Calculated properties

r²SCAN+rVV10 predicts that the reaction O-H* + AlMe3 → O-AlMe2* + CH4 (AlMe3 = trimethylaluminium) on model Ru native oxide: disordered RuO2 overlayer on Ru(0001), 3.8 OH per nm² (supercell area of 1.57 nm²) (remark: one patch of a glass that a learned potential made; the reference surface relaxed to a lower form) has a length of the new Al-O bond in the product of 1.79 Å.